Computed values

With LAK on r2SCAN geometries, we obtain for an In atom (bonded to 6 O at 2.07 to 2.28 Å) in amorphous In-Ga-Zn oxide (In:Ga:Zn = 4:1:1) (defect-free, quenched sample 1) (remark: such values missed their lab check, which had only other elements; a learned potential made the glass) a quadrupole coupling C_Q of ¹¹⁵In of 119 MHz. Calculations on an In atom (bonded to 5 O; 3.56 Å from the defect) at an O vacancy holding two H (charge 0; as two H on metals; the missing O was bonded to 1 In, 1 Ga and 1 Zn; nearest metals Ga at 2.0 Å, Zn at 2.2 Å, In at 2.2 Å, Ga at 3.0 Å and Zn at 3.7 Å) in low-density a-InGaZnO4 (ρ = 4.75 g/cm³) with HSE06 on r2SCAN geometries (remark: such values missed their lab check, which had only other elements; a learned potential made the glass) yield a quadrupole coupling C_Q of ¹¹⁵In of 383 MHz. With r2SCAN with semicore states, we obtain for an In atom (bonded to 6 O at 2.13 to 2.43 Å) in amorphous In-Ga-Zn oxide (In:Ga:Zn = 10:1:1) (defect-free, quenched sample 2) (remark: such values missed their lab check, which had only other elements; a learned potential made the glass) a quadrupole coupling C_Q of ¹¹⁵In of 222 MHz. Calculations on an In atom (bonded to 5 O; 3.59 Å from the defect) at an O vacancy holding one H (charge +1; as H on metal; the missing O was bonded to 4 In; nearest metals In at 2.0 Å, In at 2.3 Å, In at 2.5 Å, In at 2.7 Å and In at 3.6 Å) in amorphous indium gallium zinc oxide with an atomic ratio of In:Ga:Zn = 2:1:1 with DFT-r2SCAN (remark: such values missed their lab check, which had only other elements; a learned potential made the glass) yield a quadrupole coupling C_Q of ¹¹⁵In of 173 MHz and a field-gradient asymmetry η of 0.54. Calculations on an In atom (bonded to 5 O; 3.58 Å from the defect) at interstitial H (charge -1; as H on metal; nearest metals Zn at 1.7 Å, In at 1.8 Å, Ga at 2.8 Å, In at 3.2 Å and Zn at 3.2 Å) in amorphous indium gallium zinc oxide with an atomic ratio of In:Ga:Zn = 1:3:2 with DFT-r2SCAN (remark: such values missed their lab check, which had only other elements; a learned potential made the glass; the structure isn't a minimum in HSE06; usually not the lowest form at this charge) yield a quadrupole coupling C_Q of ¹¹⁵In of 149 MHz and a field-gradient asymmetry η of 0.81. With HSE06 on r2SCAN geometries, we obtain for an In atom (bonded to 5 O; 3.98 Å from the defect) at interstitial H (charge +1; as a hydroxyl; nearest metals Zn at 2.4 Å, In at 2.7 Å, Ga at 2.8 Å, In at 2.8 Å and Zn at 3.0 Å) in amorphous In-Ga-Zn oxide (In:Ga:Zn = 5:1:3) (remark: such values missed their lab check, which had only other elements; a learned potential made the glass) a quadrupole coupling C_Q of ¹¹⁵In of 288 MHz. Calculations on an In atom (bonded to 6 O; 3.76 Å from the defect) at an O vacancy holding two H (charge +2; as one H on metal and a hydroxyl; the missing O was bonded to 4 In and 1 Zn; nearest metals Zn at 2.0 Å, In at 2.3 Å, In at 2.6 Å, In at 2.7 Å and In at 2.8 Å) in amorphous In-Zn mixed oxide with a molar In-to-Zn ratio of 5:1 with LAK on r2SCAN geometries (remark: such values missed their lab check, which had only other elements; a learned potential made the glass) yield a quadrupole coupling C_Q of ¹¹⁵In of 206 MHz. Calculations on an In atom (bonded to 6 O at 2.09 to 2.32 Å) in amorphous indium gallium zinc oxide with an atomic ratio of In:Ga:Zn = 2:2:1 (defect-free, melt-quenched sample 5) with HSE06 on r2SCAN geometries (remark: such values missed their lab check, which had only other elements; a learned potential made the glass; the sign means little, as η is near 1) yield a quadrupole coupling C_Q of ¹¹⁵In of 145 MHz. With HSE06 on r2SCAN geometries, we obtain for an In atom (bonded to 5 O; 3.14 Å from the defect) at an O vacancy (charge +2; the missing O was bonded to 2 In and 2 Zn; nearest metals Zn at 2.5 Å, Zn at 2.5 Å, In at 2.5 Å, In at 3.0 Å and Zn at 3.1 Å) in amorphous indium gallium zinc oxide with an atomic ratio of In:Ga:Zn = 2:1:3 (remark: such values missed their lab check, which had only other elements; a learned potential made the glass) a quadrupole coupling C_Q of ¹¹⁵In of 224 MHz. With HSE06 on r2SCAN geometries, we obtain for an In atom (with a share of the trapped electrons; neighbours O at 2.10, 2.24, 2.32, 2.39 and 2.43 Å; nearest metal In at 2.83 Å; 2.41 Å from the defect) at interstitial H (charge -1; as a hydroxyl; nearest metals Ga at 2.3 Å, In at 2.4 Å, In at 2.6 Å, Zn at 2.7 Å and In at 2.9 Å) in amorphous indium gallium zinc oxide with an atomic ratio of In:Ga:Zn = 2:1:2 (remark: such values missed their lab check, which had only other elements; a learned potential made the glass; metals trap two of the electrons, and in HSE06 such forms are almost never as stable as charge +1) a quadrupole coupling C_Q of ¹¹⁵In of -313 MHz and a field-gradient asymmetry η of 0.27. With LAK on r2SCAN geometries, we obtain for an In atom (neighbours O at 2.05, 2.07, 2.13 and 2.14 Å; H at 2.00 Å; nearest metal In at 3.30 Å; 2.0 Å from the defect) at interstitial H (charge -1; as H on metal; nearest metals In at 2.0 Å, In at 2.0 Å, In at 2.3 Å, Zn at 3.0 Å and Zn at 3.0 Å) in amorphous indium gallium zinc oxide with an atomic ratio of In:Ga:Zn = 4:2:3 (remark: such values missed their lab check, which had only other elements; a learned potential made the glass; usually not the lowest form at this charge; includes a lasting rearrangement of the glass) a quadrupole coupling C_Q of ¹¹⁵In of -217 MHz and a field-gradient asymmetry η of 0.37. With HSE06 on r2SCAN geometries, we obtain for an In atom (bonded to 6 O; 3.02 Å from the defect) at interstitial H (charge -1; as a hydroxyl; nearest metals Ga at 2.4 Å, In at 2.5 Å, Ga at 2.8 Å, Ga at 2.9 Å and In at 3.0 Å) in amorphous indium gallium zinc oxide with an atomic ratio of In:Ga:Zn = 1:2:1 (remark: such values missed their lab check, which had only other elements; a learned potential made the glass; it may ionize in a larger cell; metals trap two of the electrons, and in HSE06 such forms are almost never as stable as charge +1; includes a lasting rearrangement of the glass) a quadrupole coupling C_Q of ¹¹⁵In of 237 MHz. Calculations on an In atom (bonded to 5 O; 3.61 Å from the defect) at an O vacancy (charge 0; the missing O was bonded to 3 In; nearest metals In at 1.5 Å, In at 2.0 Å, In at 2.3 Å, In at 3.4 Å and In at 3.6 Å) in In2O3 in the amorphous state with HSE06 on r2SCAN geometries (remark: such values missed their lab check, which had only other elements; a learned potential made the glass; it may ionize in a larger cell) yield a quadrupole coupling C_Q of ¹¹⁵In of -238 MHz. With DFT-r2SCAN, we obtain for an In atom (bonded to 6 O; 2.76 Å from the defect) at interstitial H (charge -1; as a hydroxyl; nearest metals Ga at 2.3 Å, In at 2.5 Å, In at 2.5 Å, In at 2.8 Å and Ga at 2.9 Å) in amorphous indium gallium zinc oxide with an atomic ratio of In:Ga:Zn = 3:1:1 (remark: such values missed their lab check, which had only other elements; a learned potential made the glass; it may ionize in a larger cell; metals trap two of the electrons, and in HSE06 such forms are almost never as stable as charge +1; includes a lasting rearrangement of the glass) a quadrupole coupling C_Q of ¹¹⁵In of -271 MHz and a field-gradient asymmetry η of 0.19. With LAK on r2SCAN geometries, we obtain for an In atom (bonded to 6 O at 2.11 to 2.47 Å) in amorphous indium gallium zinc oxide with an atomic ratio of In:Ga:Zn = 3:1:2 (defect-free, melt-quenched sample 4) (remark: such values missed their lab check, which had only other elements; a learned potential made the glass) a quadrupole coupling C_Q of ¹¹⁵In of 173 MHz. With LAK on r2SCAN geometries, we obtain for an In atom (bonded to 6 O; 3.66 Å from the defect) at an O vacancy (charge +2; the missing O was bonded to 2 In and 1 Ga; nearest metals Ga at 2.1 Å, In at 2.4 Å, In at 2.7 Å, Ga at 3.0 Å and Ga at 3.4 Å) in amorphous In-Ga mixed oxide with a molar In-to-Ga ratio of 1:2 (remark: such values missed their lab check, which had only other elements; a learned potential made the glass) a quadrupole coupling C_Q of ¹¹⁵In of 167 MHz. With LAK on r2SCAN geometries, we obtain for an In atom (bonded to 6 O; 3.98 Å from the defect) at interstitial H (charge -1; as a hydroxyl; nearest metals Ga at 2.4 Å, In at 2.4 Å, Ga at 2.4 Å, In at 2.7 Å and Ga at 2.7 Å) in amorphous In-Ga mixed oxide with a molar In-to-Ga ratio of 2:1 (remark: such values missed their lab check, which had only other elements; a learned potential made the glass; the structure isn't a minimum in HSE06; metals trap two of the electrons, and in HSE06 such forms are almost never as stable as charge +1) a quadrupole coupling C_Q of ¹¹⁵In of -86 MHz. Calculations on an In atom (bonded to 5 O at 2.05 to 2.19 Å) in amorphous indium gallium zinc oxide with an atomic ratio of In:Ga:Zn = 1:1:2 (defect-free, melt-quenched sample 3) with DFT-r2SCAN (remark: such values missed their lab check, which had only other elements; a learned potential made the glass) yield a quadrupole coupling C_Q of ¹¹⁵In of 261 MHz and a field-gradient asymmetry η of 0.85. With LAK on r2SCAN geometries, we obtain for an In atom (bonded to 5 O at 2.08 to 2.33 Å) in amorphous In-Zn mixed oxide with a molar In-to-Zn ratio of 1:1 (defect-free, melt-quenched sample 3) (remark: such values missed their lab check, which had only other elements; a learned potential made the glass; the sign means little, as η is near 1) a quadrupole coupling C_Q of ¹¹⁵In of -283 MHz. Calculations on an In atom (bonded to 5 O; 3.28 Å from the defect) at interstitial H (charge -1; as H on metal; nearest metals In at 1.9 Å, In at 1.9 Å, Zn at 2.7 Å, In at 3.2 Å and In at 3.3 Å) in amorphous indium gallium zinc oxide with an atomic ratio of In:Ga:Zn = 3:2:1 with DFT-r2SCAN (remark: such values missed their lab check, which had only other elements; a learned potential made the glass; usually not the lowest form at this charge) yield a quadrupole coupling C_Q of ¹¹⁵In of -100 MHz and a field-gradient asymmetry η of 0.57.